First-principles data

- Mn2Fe5Ni [P4mm]: DFT (r2SCAN) magnetic moment 2.61 μB/atom
- triclinic C8H10BrNO [P-1, No. 2]: GW (G0W0@r2SCAN) calculated band gap 5.50 eV
- hexagonal Lu5SSb3 [P6_3/mcm, No. 193]: DFT-PBEsol volume 22.7 Å³/atom
- YCu2Ni2In [P-4m2]: DFT (r2SCAN) density of states within about 0.4 eV of the Fermi level 0.631 states/eV per atom
- trigonal S6Sn2Te [P-31m, No. 162]: M08-HX calculated smallest direct gap 3.968 eV
- Pb3SnTe4 [C2/m], -0.5% biaxial strain in the (001) plane: DFT (r2SCAN) calculated band gap 0.69 eV
- tetragonal manganese silver tin telluride Mn2AgSnTe4 [I-42m, No. 121]: DFT-PBEsol volume 31.2 Å³/atom
- Sr2Os4GeP3 [Amm2], at 3 GPa: DFT (r2SCAN) lattice constant a 5.832 Å, lattice constant b 5.832 Å, lattice constant c 10.48 Å, density 10.26 g/cm³, mean distance to the nearest neighbour 2.511 Å, shortest distance from Os to its first shell of neighbours 2.315 Å